Computed values

clean (0001) surface of ruthenium, HfI4 adsorbed on a full inhibitor layer of acetylacetone (enol) (bound by Hacac → C5H7O2* + ½ H2; 2.5 per nm²), 1.57 nm² supercell, gas pressure 10 Pa
functional: transition-state theory on optB88-vdW//r2SCAN+rVV10
remark: not checked against measurements; with estimated vibrations
log10 of the fractional coverage of physisorbed or chemisorbed intact molecules in equilibrium with the gas at 250 °C, not counting reactions: -6.4